Simulation summary

* In₄Se₃S [R3m], at 1 GPa: PET-MAD-S 1.6+D3(BJ) (machine-learned potential) softest optical mode frequency at q = 0 (negative if unstable) 22.83 1/cm
* LuNaK₂F₆ [I4/m], using the Rb₂NaLuF₆ cell parameters: DFT-r2SCAN calculated minimum direct band gap 6.231 eV
* Ni₂PtPd [P4/mmm]: SevenNet-0 (machine-learned potential) E_form 0.0 eV atom⁻¹
* Zn₂STe [P4̄m2], +1.6% [001] uniaxial strain, lateral dimensions fixed: DD-PBE0 calculated band gap 1.7 eV; vs experimental value: unstrained ZnS0.5Te0.5 (alloy): band gap 2.36 eV
* AlScLi₂O₄ [I4̄2m]: DFT-PBEsol zero-frequency electronic refractive index (directional average) 1.824, double refraction (ne − no) -0.102
* CsScTe2 [R-3m]: DFT-HSE06 calculated band gap 1.6 eV
* Sn₂Ge₃S₂Se₃ [R3m], -2.25% [0001] uniaxial strain, lateral dimensions fixed: DFT-r2SCAN strain energy 0.930 meV atom⁻¹, uniaxial normal stress (compression negative) -0.553 GPa
* wurtzite AlP, +1.6% biaxial strain parallel to (0001), zero out-of-plane strain: DFT-PBEsol strain energy 6.692 meV atom⁻¹, average in-plane normal stress (+ tensile, − compressive) 3.194 GPa
* SnGeAs₂ [I4̄2d]: WC E_form 0.1 eV atom⁻¹
* MoLa₃O₆ [R3̄]: DFT-r2SCAN (remark: not the ground state) magnetic moment 0.3 Bohr magnetons per atom
* Mg₂RaTeS₂ [Immm]: DFT-r2SCAN atomic volume 27 Å³ per atom
* NbTa₂Mg₃N₆ [C2/m]: DFT-HSE06 (remark: doubtful: it includes the strain energy of another functional's geometry) E_form -1.1 eV atom⁻¹
* kesterite Ag2ZnGeS4 [I-4]: DFT-r2SCAN calculated minimum direct band gap 1.453 eV; vs experimental value: Ag2ZnGeS4 (tetragonal, I-42m): band gap 2.5 eV
* Sn₂Cu₂PdAg₃ [Amm2]: DFT (LDA) atomic volume 16 Å³ per atom
* AgYSe₂ [P3m1]: DFT (LDA) CBM effective mass 0.18 m0
* Mo₃Ta₄ [P6/mmm]: HSE12 (remark: doubtful: differences from other cells or methods may come from unequal k-meshes, smearings or other settings) highest zone-center phonon frequency of the computed cell 318.6 1/cm